Task: estimate the PBEsol result for Al-doped Σ7 (321)[-111] symmetric tilt grain boundary in fcc Ir (areal solute density 1/0.83 nm⁻²) (remark: the same calculation in r2SCAN missed its lab check).
Answer: minimum segregation energy over all sites, relative to a substitutional site in bulk Ir (negative if bound) -0.18 eV